tetragonal Ta₄CoSi (I422) | HSE06 | atomic volume 15.6 Å3/atom
rhombohedral IGZO (R3m), P = 2.5 GPa | r²SCAN | atomic volume 11.5 Å3/atom
orthorhombic ordered Ta₁.₅Nb₀.₅Ni (Fmm2) | PBEsol | atomic volume 15.2 Å3/atom
tetragonal NbGeAs (I4mm) | PBEsol | atomic volume 16.0 Å3/atom
orthorhombic Y₂Ni₂Ga (Immm), -1.5% equibiaxial strain in (001) | r2SCAN+rVV10 | atomic volume 17.9 Å3/atom
trigonal Ge₅Si (P3m1), [0001] axis strained uniaxially by +1.6% | PET-OMat-S (machine-learned potential) | atomic volume 23.5 Å3/atom
hexagonal Co₄PtNi (P6/mmm), P = 9 GPa | r²SCAN | atomic volume 11.3 Å3/atom
trigonal ordered Ca₂BO₃Br₀.₅Cl₀.₅ (P3m1) | r2SCAN+D3(BJ)-ATM | atomic volume 15.4 Å3/atom